DFT results

## trigonal CaAl2CGe (space group P3m1), neutral missing calcium atom (VCa), 30-atom cell, from the pure elements
DFT-PBEsol results
remark: doubtful: it includes the strain energy of another functional's geometry
E_form: 2.65 eV

## rhombohedral zinc indium aluminum oxide ZnInAlO4 (space group R3m), neutral missing zinc atom (VZn), 49-atom cell, from the pure elements
DFT-r2SCAN results
E_form: 6.75 eV

## monoclinic tantalum niobium oxide TaNbO5 (space group Pm), neutral missing tantalum atom (VTa), 28-atom cell, from the pure elements
DFT-PBE results
E_form: 16.78 eV

## rhombohedral silver antimony ditelluride (AgSbTe2) (space group R-3m), neutral lithium at an interstitial site (Li_i), 28-atom cell, from the pure elements
DFT-r2SCAN results
E_form: -0.71 eV

## monoclinic ordered GeS0.25Te0.75 (space group Pm), neutral germanium-on-tellurium antisite defect (GeTe) (site 3 of 3), 32-atom cell, from the pure elements
DFT (LDA) results
remark: doubtful: it includes the strain energy of another functional's geometry
E_form: 1.59 eV

## hexagonal zirconium molybdenum nitride ZrMoN2 (space group P-6m2), neutral missing molybdenum atom (VMo), 32-atom cell, from the pure elements
DFT (LDA) results
remark: doubtful: it includes the strain energy of another functional's geometry
E_form: 0.46 eV

## ScGe2SbTe5 (space group P3m1), neutral Sb vacancy, 36-atom cell, from the pure elements
PET-OMAD-S (machine-learned potential) results
remark: doubtful: it includes the strain energy of another functional's geometry
E_form: 1.09 eV

## monoclinic ordered PbS0.6Se0.4 (space group C2/m), neutral missing selenium atom (VSe), 30-atom cell, from the pure elements
DFT-PBEsol results
E_form: 2.14 eV

## trigonal tungsten ruthenium silicide WRuSi (space group P31m), neutral missing silicon atom (VSi) (9-fold site), 27-atom cell, from the pure elements
rev-vdW-DF2 results
remark: doubtful: it includes the strain energy of another functional's geometry
E_form: 2.66 eV

## WReO6 (space group P4/mmm), neutral Re vacancy, 32-atom cell, from the pure elements
DFT-PBE results
E_form: 12.46 eV

## tetragonal lanthanum cobalt silicide LaCoSi (space group P4/nmm), neutral silicon-on-cobalt antisite defect (SiCo), 24-atom cell, from the pure elements
DFT-r2SCAN results
remark: doubtful: it includes the strain energy of another functional's geometry
E_form: 0.92 eV

## orthorhombic intermetallic Ta2WMoAl12 (space group Pmmm), neutral missing aluminum atom (VAl) (site 2 of 6), 32-atom cell, from the pure elements
LAK results
remark: doubtful: it includes the strain energy of another functional's geometry
E_form: 0.82 eV

## GeBi2Se2Te2, neutral missing germanium atom (VGe) in a sheet, 28-atom cell, from the pure elements
MACE-MPA-0 (machine-learned potential) results
E_form: 1.02 eV

## fluorite-type lutetium dihydride, neutral hydrogen self-interstitial (H_i), 24-atom cell, H-rich
PET-OMAD-S (machine-learned potential) results
E_form: 0.22 eV

## rhombohedral intermetallic NbMoAl10 (space group R-3), neutral molybdenum-on-niobium antisite defect (MoNb), 48-atom cell, from the pure elements
DFT-PBEsol results
remark: doubtful: it includes the strain energy of another functional's geometry
E_form: 0.19 eV

## Heusler LuAu2In, neutral missing indium atom (VIn), 32-atom cell, from the pure elements
DFT-PBEsol results
E_form: 1.86 eV

## GaAlN2 (space group Cm), neutral Ga vacancy (site 1 of 3), 24-atom cell, from the pure elements
DFT-r2SCAN results
remark: doubtful: it includes the strain energy of another functional's geometry
E_form: 7.34 eV

## rhombohedral ordered Hf0.25Ti0.75N (space group R-3m), neutral missing nitrogen atom (VN) (next to 6 Ti), 32-atom cell, from the pure elements
DFT-PBEsol results
E_form: 2.88 eV

## trigonal ordered GaP0.5As0.5 (space group P3m1), neutral arsenic self-interstitial (As_i), 36-atom cell, from the pure elements
DFT-PBE results
remark: doubtful: it includes the strain energy of another functional's geometry
E_form: 3.83 eV

## rhombohedral titanium aluminum oxide TiAl3O6 (space group R3), neutral missing aluminum atom (VAl) (site 1 of 3), 40-atom cell, from the pure elements
SevenNet-0 (machine-learned potential) results
E_form: 0.43 eV

## rhombohedral scandium zinc indium oxide ScZnInO4 (space group R3m), neutral zinc-on-indium antisite defect (ZnIn), 28-atom cell, from the pure elements
MACE-MPA-0 (machine-learned potential) results
E_form: 1.63 eV

## rhombohedral ordered Sn0.5Ge0.25Si0.25 (space group R3m), neutral missing germanium atom (VGe), 28-atom cell, from the pure elements
DFT-PBE results
E_form: -0.07 eV

## tetragonal lanthanum platinum silicide LaPt2Si2 (space group I4/mmm), neutral carbon at an interstitial site (C_i), 25-atom cell, from the pure elements
optB86b-vdW results
remark: doubtful: it includes the strain energy of another functional's geometry
E_form: 0.63 eV

## trigonal Zn3S2Se (space group P3m1), neutral sulfur-on-zinc antisite defect (SZn) (site 5 of 6), 36-atom cell, from the pure elements
DFT-PBEsol results
E_form: 3.35 eV